Ca3Pd7Si4 (calcium palladium silicide) (#12) / r2SCAN meta-GGA / net magnetic moment: 0.00 μB/atom
ordered Mg0.0625Zn0.9375TiO3 (#146) / HSEsol / net magnetic moment: 0.00 μB/atom
KNb6S8 (potassium niobium sulfide) (#147) / r2SCAN meta-GGA / net magnetic moment: 0.00 μB/atom
AlAgSeS (#9) / HSE06 hybrid DFT / net magnetic moment: 0.00 μB/atom
Pb8ScIn15O40 (lead scandium indium oxide) (#8) / r2SCAN meta-GGA / net magnetic moment: 0.00 μB/atom
Li2CdSnTe4 (lithium cadmium tin telluride) (#121) / HSE06+D3 / net magnetic moment: 0.00 μB/atom
Ce2PdGa7 (P4mm) / r2SCAN meta-GGA (remark: the magnetic order is undecided) / net magnetic moment: 0.16 μB/atom
BaMg28Cd2ZnO32 (I4/mmm) / HSE06 hybrid DFT / net magnetic moment: 0.00 μB/atom